Calculated properties

Compound, Symmetry, Case, Functional, Remark, Formation energy [eV/atom], experiment
Cu₄ZnCdGe₂Te₈, C2, -, PET-MAD-S 1.6 (machine-learned potential), -, -0.23, -
TiHf₃Se₈, P2/m, -, rev-vdW-DF2, -, -1.29, -
CaMg₅Ga₂, Immm, -, BLYP, doubtful: it includes the strain energy of another functional's geometry, -0.23, -
HfZr₂NbS₈, C2/m, "2D form, 1 layer thick", rev-vdW-DF2, -, -1.47, -
RbKCl₂, Fm-3m, -, PET-OMAD-S+D3(BJ) (machine-learned potential), -, -2.09, -
ZnMoO4, C2/c, -, GGA-PBEsol, -, -1.82, ZnMoO4 (P-1): formation enthalpy = -1139.7 kJ/mol
LaNiZn, P-62m, -, MS-B86bl, -, -0.35, -
Hf₂TaMoGe₂, Pmc2₁, -, BEEF-vdW, -, -0.57, -